When the acetylacetonate-loss step Al(C5H7O2)(CH₃)* → Al(CH₃)* + C5H7O2* on IrAl(110) (mixed Al/Ir termination) (acac: acetylacetonate) is calculated with r²SCAN+rVV10//rev-vdW-DF2 (remark: the same calculation in rev-vdW-DF2 missed its lab check; the saddle has no imaginary mode on a rigid slab; the surface itself rearranges; DFT didn't follow the whole path), the activation barrier relative to the adsorbed reactant is 1.52 eV.